DFT results

Within HSE06 on r2SCAN geometries, an O atom (bonded to 2 In and 2 Zn; 2.92 Å from the defect) at an O vacancy holding one H (charge +1; as H on metal; the missing O was bonded to 2 In, 1 Ga and 1 Zn; nearest metals In at 1.8 Å, Zn at 2.2 Å, Ga at 2.2 Å, In at 2.5 Å and Zn at 3.4 Å) in In-Ga-Zn oxide (amorphous, 1:3:6 metal atomic ratio) (remark: such values missed their lab check; a learned potential made the glass; includes a lasting rearrangement of the glass) is found to have a ¹⁷O quadrupole coupling C_Q (eQV_zz/h) of -1.06 MHz.

Within LAK on r2SCAN geometries, an O atom (bonded to 2 In and 1 Ga; 3.69 Å from the defect) at an O vacancy holding one H (charge +1; as H on metal; the missing O was bonded to 3 In; nearest metals In at 1.9 Å, In at 2.1 Å, In at 2.1 Å, Zn at 3.2 Å and Zn at 3.4 Å) in InGaZnO4 in a low-density amorphous state at 4.75 g/cm³ (remark: such values missed their lab check; a learned potential made the glass) is found to have a ¹⁷O quadrupole coupling C_Q (eQV_zz/h) of -3.86 MHz.

Within DFT-r2SCAN, an O atom (bonded to 1 In and 2 Ga; 3.90 Å from the defect) at an O vacancy (charge +2; the missing O was bonded to 1 In and 2 Ga; nearest metals In at 1.9 Å, Ga at 2.0 Å, Ga at 2.1 Å, In at 3.3 Å and In at 3.4 Å) in amorphous indium-gallium oxide (1:2 In:Ga) (remark: such values missed their lab check; a learned potential made the glass; includes a lasting rearrangement of the glass) is found to have a ¹⁷O quadrupole coupling C_Q (eQV_zz/h) of 5.78 MHz and a ηQ of 0.36.

Within HSE06 on r2SCAN geometries, an O atom (neighbours Ga at 1.86 Å (which has 4 O), Ga at 1.88 Å (5 O), Ga at 2.00 Å (6 O); H at 2.19 Å; 2.19 Å from the defect) at an O vacancy holding two H (charge 0; as two H on metals; the missing O was bonded to 4 Ga; nearest metals Ga at 1.8 Å, Ga at 2.1 Å, Ga at 2.2 Å, Ga at 2.3 Å and Ga at 3.2 Å) in amorphous Ga2O3 (remark: such values missed their lab check; a learned potential made the glass) is found to have a ¹⁷O quadrupole coupling C_Q (eQV_zz/h) of 5.26 MHz and a ηQ of 0.43.

Within HSE06 on r2SCAN geometries, an O atom (bonded to 3 In and 1 Ga at 1.84 to 2.41 Å) in amorphous indium-gallium oxide (1:1 In:Ga) (defect-free, quenched sample 4) (remark: such values missed their lab check; a learned potential made the glass) is found to have a ¹⁷O quadrupole coupling C_Q (eQV_zz/h) of -2.32 MHz.

An O atom (bonded to 2 In and 1 Ga at 1.78 to 2.11 Å) in amorphous indium-gallium oxide (3:1 In:Ga) (defect-free, quenched sample 4) was studied in r2SCAN with semicore states (remark: such values missed their lab check; a learned potential made the glass), where its ¹⁷O quadrupole coupling C_Q (eQV_zz/h) equals 4.81 MHz.

Within LAK on r2SCAN geometries, an O atom (bonded to 4 Zn; 2.70 Å from the defect) at interstitial H (charge -1; as H on metal; nearest metals Zn at 1.7 Å, Zn at 1.7 Å, Zn at 2.9 Å, In at 2.9 Å and Zn at 3.1 Å) in amorphous indium-zinc oxide (1:3 In:Zn) (remark: such values missed their lab check; a learned potential made the glass; usually not the lowest form at this charge) is found to have a ¹⁷O quadrupole coupling C_Q (eQV_zz/h) of 3.22 MHz.

An O atom (bonded to 2 In and 2 Zn; 3.59 Å from the defect) at an O vacancy holding two H (charge +2; as one H on metal and a hydroxyl; the missing O was bonded to 3 In; nearest metals In at 2.1 Å, In at 2.5 Å, Zn at 2.8 Å, In at 2.9 Å and Zn at 3.4 Å) in amorphous In-Ga-Zn oxide (In:Ga:Zn = 4:2:3) was studied in DFT-r2SCAN (remark: such values missed their lab check; a learned potential made the glass), where its ¹⁷O quadrupole coupling C_Q (eQV_zz/h) equals 2.13 MHz and its ηQ equals 0.63.

Within LAK on r2SCAN geometries, an O atom (bonded to 2 In and 2 Zn; to 1 In and 3 Zn without the defect; 2.70 Å from the defect) at an O vacancy (charge +2; the missing O was bonded to 2 In, 1 Ga and 1 Zn; nearest metals In at 1.9 Å, Zn at 2.0 Å, Ga at 2.4 Å, In at 2.6 Å and Zn at 3.2 Å) in In-Ga-Zn oxide (amorphous, 1:1:4 metal atomic ratio) (remark: such values missed their lab check; a learned potential made the glass; the sign means little, as η is near 1) is found to have a ¹⁷O quadrupole coupling C_Q (eQV_zz/h) of -2.39 MHz.

An O atom (bonded to 2 In and 2 Zn; 3.05 Å from the defect) at interstitial H (charge -1; as H on metal; nearest metals Zn at 1.7 Å, Zn at 1.8 Å, Zn at 2.7 Å, Zn at 3.1 Å and Zn at 3.2 Å) in In-Ga-Zn oxide (amorphous, 5:1:6 metal atomic ratio) was studied in HSE06 on r2SCAN geometries (remark: such values missed their lab check; a learned potential made the glass; usually not the lowest form at this charge), where its ¹⁷O quadrupole coupling C_Q (eQV_zz/h) equals -2.41 MHz.

Within DFT-r2SCAN, an O atom (neighbours Ga at 1.93 Å (which has 4 O), Ga at 1.96 Å (3 O), Ga at 2.01 Å (4 O), In at 2.41 Å (5 O); 2.36 Å from the defect) at an O vacancy (charge 0; the missing O was bonded to 3 Ga; nearest metals Ga at 1.4 Å, Ga at 1.7 Å, Ga at 2.1 Å, Ga at 3.5 Å and Ga at 3.5 Å) in In-Ga-Zn oxide (amorphous, 1:3:2 metal atomic ratio) (remark: such values missed their lab check; a learned potential made the glass) is found to have a ¹⁷O quadrupole coupling C_Q (eQV_zz/h) of -3.94 MHz and a ηQ of 0.34.

An O atom (bonded to 4 In at 2.10 to 2.36 Å) in amorphous In-Ga-Zn oxide (In:Ga:Zn = 5:1:3) (defect-free, quenched sample 3) was studied in HSE06 on r2SCAN geometries (remark: such values missed their lab check; a learned potential made the glass), where its ¹⁷O quadrupole coupling C_Q (eQV_zz/h) equals 2.95 MHz.

An O atom (bonded to 3 In at 2.05 to 2.25 Å) in amorphous In2O3 (defect-free, quenched sample 4) was studied in DFT-r2SCAN (remark: such values missed their lab check; a learned potential made the glass), where its ¹⁷O quadrupole coupling C_Q (eQV_zz/h) equals 3.98 MHz and its ηQ equals 0.89.

An O atom (bonded to 2 Ga and 1 Zn; 3.44 Å from the defect) at an O vacancy holding one H (charge +1; as H on metal; the missing O was bonded to 2 Ga and 1 Zn; nearest metals Zn at 1.9 Å, Ga at 2.1 Å, Ga at 2.2 Å, Ga at 3.2 Å and Zn at 3.2 Å) in amorphous gallium-zinc oxide (1:1 Ga:Zn) was studied in LAK on r2SCAN geometries (remark: such values missed their lab check; a learned potential made the glass), where its ¹⁷O quadrupole coupling C_Q (eQV_zz/h) equals 5.69 MHz.

Within DFT-r2SCAN, an O atom (bonded to 3 In; 2.52 Å from the defect) at an O vacancy holding one H (charge -1; as H on metal; the missing O was bonded to 4 In; nearest metals In at 1.8 Å, In at 2.0 Å, In at 2.6 Å, In at 2.8 Å and In at 3.4 Å) in In-Ga-Zn oxide (amorphous, 4:1:1 metal atomic ratio) (remark: such values missed their lab check; a learned potential made the glass; it may ionize in a larger cell; metals trap two of the electrons, and in HSE06 such forms are almost never as stable as charge +1) is found to have a ¹⁷O quadrupole coupling C_Q (eQV_zz/h) of 4.75 MHz and a ηQ of 0.37.

An O atom (bonded to 2 In and 1 Zn at 1.89 to 2.12 Å) in In-Ga-Zn oxide (amorphous, 2:1:3 metal atomic ratio) (defect-free, quenched sample 1) was studied in LAK on r2SCAN geometries (remark: such values missed their lab check; a learned potential made the glass), where its ¹⁷O quadrupole coupling C_Q (eQV_zz/h) equals 3.51 MHz.

Within HSE06 on r2SCAN geometries, an O atom (bonded to 1 In and 2 Ga at 1.83 to 2.27 Å) in In-Ga-Zn oxide (amorphous, 2:1:1 metal atomic ratio) (defect-free, quenched sample 5) (remark: such values missed their lab check; a learned potential made the glass) is found to have a ¹⁷O quadrupole coupling C_Q (eQV_zz/h) of 4.33 MHz.

An O atom (bonded to 4 In; 3.09 Å from the defect) at interstitial H (charge +1; as a hydroxyl; nearest metals In at 2.6 Å, Zn at 2.6 Å, In at 2.7 Å, In at 2.9 Å and In at 3.0 Å) in amorphous indium-zinc oxide (1:1 In:Zn) was studied in DFT-r2SCAN (remark: such values missed their lab check; a learned potential made the glass; includes a lasting rearrangement of the glass), where its ¹⁷O quadrupole coupling C_Q (eQV_zz/h) equals -2.57 MHz and its ηQ equals 0.33.

Within HSE06 on r2SCAN geometries, an O atom (bonded to 2 In and 2 Zn at 1.93 to 2.21 Å) in In-Ga-Zn oxide (amorphous, 1:1:2 metal atomic ratio) (defect-free, quenched sample 6) (remark: such values missed their lab check; a learned potential made the glass) is found to have a ¹⁷O quadrupole coupling C_Q (eQV_zz/h) of -2.57 MHz.

An O atom (bonded to 1 In and 2 Ga; 2.57 Å from the defect) at an O vacancy holding two H (charge 0; as two H on metals; the missing O was bonded to 1 In, 2 Ga and 1 Zn; nearest metals Zn at 1.9 Å, Ga at 2.0 Å, In at 2.2 Å, Ga at 3.0 Å and Ga at 3.2 Å) in In-Ga-Zn oxide (amorphous, 1:2:1 metal atomic ratio) was studied in LAK on r2SCAN geometries (remark: such values missed their lab check; a learned potential made the glass; includes a lasting rearrangement of the glass), where its ¹⁷O quadrupole coupling C_Q (eQV_zz/h) equals 4.64 MHz.

Within DFT-r2SCAN, an O atom (bonded to 2 In and 1 Ga; 2.89 Å from the defect) at an O vacancy holding two H (charge +2; as one H on metal and a hydroxyl; the missing O was bonded to 3 In; nearest metals In at 1.8 Å, In at 2.3 Å, In at 2.3 Å, In at 3.2 Å and In at 3.6 Å) in amorphous In-Ga-Zn oxide (In:Ga:Zn = 10:1:1) (remark: such values missed their lab check; a learned potential made the glass) is found to have a ¹⁷O quadrupole coupling C_Q (eQV_zz/h) of 4.98 MHz and a ηQ of 0.64.

An O atom (bonded to 4 Zn; 3.52 Å from the defect) at an O vacancy holding one H (charge +1; as H on metal; the missing O was bonded to 1 In and 3 Zn; nearest metals Zn at 1.9 Å, Zn at 2.0 Å, In at 2.4 Å, Zn at 2.8 Å and Zn at 3.1 Å) in amorphous indium-zinc oxide (1:5 In:Zn) was studied in HSE06 on r2SCAN geometries (remark: such values missed their lab check; a learned potential made the glass), where its ¹⁷O quadrupole coupling C_Q (eQV_zz/h) equals -2.85 MHz.